DFT results

We ran r2SCAN+rVV10 on La2BiTe (R-3m) and found that its mean atoms-in-molecules (AIM) basin volume for La is 25.0 Å^3, its mean atoms-in-molecules (AIM) basin volume for Bi is 46.1 Å^3 and its mean atoms-in-molecules (AIM) basin volume for Te is 44.0 Å^3.
We ran r2SCAN on WFeIr$_{2}$ (Pmmm) and found that its mean atoms-in-molecules (AIM) basin volume for W is 12.8 Å^3, its mean atoms-in-molecules (AIM) basin volume for Fe is 9.9 Å^3 and its mean atoms-in-molecules (AIM) basin volume for Ir is 16.8 Å^3.
We ran r2SCAN on Hf4PSe5 (C2/m) and found that its mean atoms-in-molecules (AIM) basin volume for Hf is 13.4 Å^3, its mean atoms-in-molecules (AIM) basin volume for P is 22.8 Å^3 and its mean atoms-in-molecules (AIM) basin volume for Se is 29.6 Å^3.
When K$_{5}$MnCl$_{8}$ (Cmmm) is calculated with r2SCAN+U+rVV10, the mean atoms-in-molecules (AIM) basin volume for K is 21.3 Å^3, the mean atoms-in-molecules (AIM) basin volume for Mn is 9.7 Å^3 and the mean atoms-in-molecules (AIM) basin volume for Cl is 34.6 Å^3.
We ran r2SCAN on V$_{5}$Ir$_{4}$Pd (P4/mmm) and found that its mean atoms-in-molecules (AIM) basin volume for V is 9.5 Å^3, its mean atoms-in-molecules (AIM) basin volume for Ir is 18.1 Å^3 and its mean atoms-in-molecules (AIM) basin volume for Pd is 17.8 Å^3.
We ran r2SCAN on Ba$_{3}$Al$_{2}$Ge$_{3}$ (Cmcm) and found that its mean atoms-in-molecules (AIM) basin volume for Ba is 30.2 Å^3, its mean atoms-in-molecules (AIM) basin volume for Al is 14.2 Å^3 and its mean atoms-in-molecules (AIM) basin volume for Ge is 37.7 Å^3.
We ran r2SCAN on Ni$_{2}$Pd$_{5}$Au$_{5}$ (C2/m) and found that its mean atoms-in-molecules (AIM) basin volume for Ni is 11.1 Å^3, its mean atoms-in-molecules (AIM) basin volume for Pd is 15.2 Å^3 and its mean atoms-in-molecules (AIM) basin volume for Au is 17.4 Å^3.
When YCuP2 (Fmm2) is calculated with r2SCAN, the mean atoms-in-molecules (AIM) basin volume for Y is 14.3 Å^3, the mean atoms-in-molecules (AIM) basin volume for Cu is 11.8 Å^3 and the mean atoms-in-molecules (AIM) basin volume for P is 21.0 Å^3.
When FeZr$_{6}$Br$_{14}$ (Cmce) is calculated with r2SCAN+rVV10, the mean atoms-in-molecules (AIM) basin volume for Fe is 22.1 Å^3, the mean atoms-in-molecules (AIM) basin volume for Zr is 14.0 Å^3 and the mean atoms-in-molecules (AIM) basin volume for Br is 34.6 Å^3.
We ran r2SCAN on Ni$_{2}$TiSi (P6$_{3}$/mmc) and found that its mean atoms-in-molecules (AIM) basin volume for Ni is 13.3 Å^3, its mean atoms-in-molecules (AIM) basin volume for Ti is 9.5 Å^3 and its mean atoms-in-molecules (AIM) basin volume for Si is 13.4 Å^3.
When hcp technetium is calculated with r2SCAN, the mean atoms-in-molecules (AIM) basin volume for Tc is 14.2 Å^3.
We ran r2SCAN+rVV10 on Rb2B2S5 (Pnma) and found that its mean atoms-in-molecules (AIM) basin volume for Rb is 28.7 Å^3, its mean atoms-in-molecules (AIM) basin volume for B is 4.7 Å^3 and its mean atoms-in-molecules (AIM) basin volume for S is 34.6 Å^3.
We ran r2SCAN on Bi$_{2}$RuO$_{6}$ (P4$_{2}$/mnm) and found that its mean atoms-in-molecules (AIM) basin volume for Bi is 16.3 Å^3, its mean atoms-in-molecules (AIM) basin volume for Ru is 10.2 Å^3 and its mean atoms-in-molecules (AIM) basin volume for O is 13.6 Å^3.
When YAcCu2Ge2 (P-3m1) is calculated with r2SCAN, the mean atoms-in-molecules (AIM) basin volume for Y is 15.4 Å^3, the mean atoms-in-molecules (AIM) basin volume for Ac is 26.2 Å^3, the mean atoms-in-molecules (AIM) basin volume for Cu is 17.7 Å^3 and the mean atoms-in-molecules (AIM) basin volume for Ge is 25.6 Å^3.
We ran r2SCAN+rVV10 on NaBeInBr4 (P21/m) and found that its mean atoms-in-molecules (AIM) basin volume for Na is 10.1 Å^3, its mean atoms-in-molecules (AIM) basin volume for Be is 2.1 Å^3, its mean atoms-in-molecules (AIM) basin volume for In is 30.6 Å^3 and its mean atoms-in-molecules (AIM) basin volume for Br is 38.0 Å^3.
When C10H8Br2N2Pd (C2/c) is calculated with r2SCAN+rVV10, the mean atoms-in-molecules (AIM) basin volume for N is 11.5 Å^3, the mean atoms-in-molecules (AIM) basin volume for H is 6.0 Å^3, the mean atoms-in-molecules (AIM) basin volume for Pd is 18.2 Å^3, the mean atoms-in-molecules (AIM) basin volume for C is 10.0 Å^3 and the mean atoms-in-molecules (AIM) basin volume for Br is 37.4 Å^3.